Calculations on Co substituting for In in zinc-blende InSb (best-case growth conditions for incorporation, μ_Co = 0 eV and μ_In = -0.2 eV with the elemental standard states as zero) with r2SCAN+rVV10 with HSE06 band edges (remark: an unsure finite-size correction; not checked against measurements) yield a formation energy with Fermi level at valence band top (charge -1) of 1.68 eV, a formation energy with Fermi level at valence band top (charge -2) of 2.54 eV and a formation energy with Fermi level in mid gap of 1.50 eV.
With r2SCAN with HSE06 band edges, we obtain for P on O's site in HfZrO4 (P-1) (an ordered alloy, on the 2i site with 1 Hf + 2 Zr + 1 O neighbours at a mean 2.20 Å, in the growth that favours it most, with chemical potentials relative to the elements of 0 eV for P and -3.99 eV for O) (remark: an unsure finite-size correction; not checked against measurements) a formation energy with Fermi level at valence band top (charge +5) of -9.88 eV and a formation energy with Fermi level at valence band top (charge +4) of -6.77 eV.
With r2SCAN with HSE06 band edges, we obtain for Ge substituting for La in hexagonal La₂O₃ (P3̄m1) (at chemical potentials of 0 eV (Ge) and 0 eV (La) with respect to the elemental reference phases) (remark: not checked against measurements) a formation energy with Fermi level at valence band top (charge +1) of 2.59 eV, a formation energy with Fermi level at valence band top (charge 0) of 6.28 eV, a formation energy with Fermi level at valence band top (charge -1) of 9.07 eV and a formation energy with Fermi level in mid gap of 5.23 eV.
Calculations on Na at an interstitial site in t-O₂Zr (dopant-favourable growth limit, μ_Na − μ_Na(elemental) = -0.18 eV) with r2SCAN with HSE06 band edges (remark: a lower state may be missing; not checked against measurements) yield a formation energy with Fermi level at valence band top (charge +1) of -1.56 eV and a formation energy with Fermi level in mid gap of 1.30 eV.
With r2SCAN with HSE06 band edges, we obtain for interstitial B in ZnInGaO4 (R3m) (in the growth that favours it most, with chemical potentials relative to the elements of -2.19 eV for B) (remark: a lower state may be missing; an unsure finite-size correction; not checked against measurements) a formation energy with Fermi level at valence band top (charge +3) of -5.38 eV and a formation energy with Fermi level in mid gap of -0.83 eV.
Calculations on C on Si's site in FeSi-type RuSi (P213) (in the growth that favours it most, with chemical potentials relative to the elements of 0 eV for C and -1.32 eV for Si) with r2SCAN with HSE06 band edges (remark: an unsure finite-size correction; not checked against measurements) yield a formation energy with Fermi level at valence band top (charge 0) of 2.55 eV and a formation energy with Fermi level in mid gap of 2.55 eV.
Calculations on Al at an interstitial site in ordered Ge₀.₂₅Si₀.₇₅ (P4̄m2) (ordered alloy, at the chemical-potential limit that minimizes the defect formation energy, μ_Al = 0 eV referenced to the element) with r2SCAN with HSE06 band edges + a hydrogenic model with r2SCAN's band mass (remark: a lower state may be missing; not checked against measurements) yield a formation energy with Fermi level at valence band top (charge 0) of 3.14 eV.
Calculations on Cl substituting for O in LiNbO3-type LiO₃Ta (best-case growth conditions for incorporation, μ_Cl = -2.38 eV and μ_O = -4.2 eV with the elemental standard states as zero) with r2SCAN with HSE06 band edges + a polaron self-interaction correction (remark: not converged with the cell's size; not checked against measurements) yield a formation energy with Fermi level at valence band top (charge 0) of 2.63 eV.